Simulation summary

LuAuTe2 (P3m1) by the learned potential PET-MAD => MLIP energy of the lowest competing structure found relative to the crystal (both relaxed with the same MLIP) -82 meV per atom
MgDy₄Sb₅ (I4/m, no. 87) by the learned potential PET-OMat => MLIP energy of the lowest competing structure found relative to the crystal (both relaxed with the same MLIP) 89 meV per atom
PaAcO₄ (R3̄m, no. 166) by the learned potential PET-MAD => MLIP energy of the lowest competing structure found relative to the crystal (both relaxed with the same MLIP) 20 meV per atom
ReCo2Pd2 (I4/mmm) by the learned potential PET-OMATPES => MLIP energy of the lowest competing structure found relative to the crystal (both relaxed with the same MLIP) -45 meV per atom
Cs₈Te₃ (Pm3̄m, no. 221) by the learned potential PET-MAD => MLIP energy of the lowest competing structure found relative to the crystal (both relaxed with the same MLIP) -6 meV per atom
Co₅H (I4/m, no. 87) by the learned potential PET-OMATPES => MLIP energy of the lowest competing structure found relative to the crystal (both relaxed with the same MLIP) -24 meV per atom
Na₅IO₆ (C2/m, no. 12) by the learned potential PET-MAD => MLIP energy of the lowest competing structure found relative to the crystal (both relaxed with the same MLIP) 88 meV per atom
NaNi2BeAs (P4/nmm) by the learned potential PET-OMATPES => MLIP energy of the lowest competing structure found relative to the crystal (both relaxed with the same MLIP) -5 meV per atom
Ca₈N₅ (F4̄3m, no. 216) by the learned potential PET-OMATPES => MLIP energy of the lowest competing structure found relative to the crystal (both relaxed with the same MLIP) 15 meV per atom
PdCoO₄ (Fdd2, no. 43) by the learned potential PET-OMATPES => MLIP energy of the lowest competing structure found relative to the crystal (both relaxed with the same MLIP) -2 meV per atom
CaCu5-type Co₅La (P6/mmm, no. 191) by the learned potential PET-OMATPES => MLIP energy of the lowest competing structure found relative to the crystal (both relaxed with the same MLIP) -14 meV per atom
CuCs₂O₂ (P4₂/mbc, no. 135) by the learned potential PET-OMATPES => MLIP energy of the lowest competing structure found relative to the crystal (both relaxed with the same MLIP) -71 meV per atom
Li₂BaO₃ (P4/mmm, no. 123) by the learned potential PET-MAD => MLIP energy of the lowest competing structure found relative to the crystal (both relaxed with the same MLIP) -37 meV per atom
Co₃La (R3̄m, no. 166) by the learned potential PET-OMATPES => MLIP energy of the lowest competing structure found relative to the crystal (both relaxed with the same MLIP) -73 meV per atom
SnCoSc (P6₃mc, no. 186) by the learned potential PET-OMATPES => MLIP energy of the lowest competing structure found relative to the crystal (both relaxed with the same MLIP) -53 meV per atom